Simulation summary

We ran PBEsol on In substituting for Pd (In$_\text{Pd}$) in PtPd$_3$Al$_3$Ge (#146) (1 in 12) and found that its electronic DOS in a window of about ±0.4 eV centered on the Fermi energy is 0.311 states/eV per atom.
We ran r²SCAN on CaPd$_2$Sn (#194) and found that its cell length a is 4.566 Å, its unit-cell edge length c is 9.207 Å, its mass density is 7.423 g/cm^3, its mean distance to the closest neighbouring atom is 2.780 Å and its shortest interatomic distance is 2.718 Å.
We ran GAM on PdNiSb4 (P21/c) and found that its electronic DOS in a window of about ±0.4 eV centered on the Fermi energy is 0.496 states/eV per atom.
We ran vdW-DF-C09 on a neutral Y vacancy (next to 2 Ge, 1 S and 3 Se) in Y6Ge2Se3S (P-1) (36-atom cell, from the pure elements) (remark: doubtful: it includes the strain energy of another functional's geometry) and found that its E$_{form}$ is 3.50 eV.